With rev-vdW-DF2//r²SCAN+rVV10, we obtain for triisobutylaluminium adsorbed on a full inhibitor layer of aniline (bound by aniline → C6H6N* + ½ H2; 1.9 per nm²), less one molecule per cell, on bare Ru(0001) (1.57 nm² cell) (remark: not checked against measurements) an E_ads of the molecule (negative = bound) of -1.92 eV.

Calculations on MoCl5 adsorbed on a full inhibitor layer of benzenethiol (bound by PhSH → C6H5S* + ½ H2; 2.0 per nm²) on clean W(110) surface (lateral cell area: 1.48 nm²) with optB88-vdW//r²SCAN+rVV10 (remark: not checked against measurements; the inhibitors move aside, over an unknown barrier) yield an E_ads of the molecule (negative = bound) of -4.11 eV.

Calculations on H2 adsorbed on a full inhibitor layer of butanethiol (bound by BuSH → C4H9S* + ½ H2; 5.4 per nm²) on clean Pt(111) surface (lateral cell area: 1.67 nm²) with RPBE//r²SCAN+rVV10 (remark: r2SCAN+rVV10 missed its lab check on layers' densities and losses; the reference surface relaxed to a lower form) yield an E_ads of the molecule (negative = bound) of 0.02 eV.

Calculations on tetrakis(ethylmethylamido)hafnium adsorbed on NH-terminated TiN(111) (a full NH monolayer on the sites of the next N layer) (lateral cell area: 1.47 nm²) with rev-vdW-DF2//r²SCAN+rVV10 (remark: not checked against measurements) yield an E_ads of the molecule (negative = bound) of -0.84 eV.

Calculations on H2O adsorbed on a full inhibitor layer of butanoic acid (bound by nPrCOOH + OH* → C4H7O2* + H2O; 3.4 per nm²) on amorphous SiO2 surface bearing 4.1 OH groups per nm² (lateral cell area: 1.45 nm²) with HSE06-D3(BJ)//r²SCAN+rVV10 (remark: r2SCAN+rVV10 missed its lab check on layers' densities and losses; one patch of a glass that a learned potential made; the slab has a lower form) yield an E_ads of the molecule (negative = bound) of -0.45 eV.

Calculations on tricarbonyl(trimethylenemethane)ruthenium adsorbed on a full inhibitor layer of butanethiol (bound by BuSH + F* → C4H9S* + HF; 4.2 per nm²), less one molecule per cell, on amorphous HfO2 with 6.7 F per nm² (1.19 nm² cell) with ωB97M-V//r²SCAN+rVV10 (remark: not checked against measurements; one patch of a glass that a learned potential made; the slab has a lower form) yield an E_ads of the molecule (negative = bound) of -0.85 eV.

With rev-vdW-DF2//r²SCAN+rVV10, we obtain for RuO4 adsorbed on hydroxylated rutile SnO2(110) with terminal and bridging OH at 4.7 and 4.7 per nm² respectively (lateral cell area: 1.29 nm²) (remark: not checked against measurements; sensitive to the slab's thickness) an E_ads of the molecule (negative = bound) of -0.34 eV.

Calculations on H2O adsorbed on a full inhibitor layer of ethanol (bound by EtOH + OH* → C2H5O* + H2O; 3.4 per nm²) on a-MoO3 surface (4.1 OH nm⁻²) representing the native oxide of molybdenum (lateral cell area: 1.46 nm²) with r²SCAN+rVV10 (remark: this method missed its lab check on layers' densities and losses; one patch of a glass that a learned potential made) yield an E_ads of the molecule (negative = bound) of -0.51 eV.